DFT results

We ran HSE06 on r²SCAN+rVV10 geometries on the 180° DW on (100) in o-Hf0.5Zr0.5O2 (Pca21) (with the tetragonal pattern kept and the polar layers shifted by half a cell, cations ordered in planes that alternate along c, at -3% biaxial strain across the polar axis) (remark: not checked against measurements) and found that its barrier for the whole wall to move one step (with oxygen staying in its cation tetrahedron) is 4.0 mJ/m².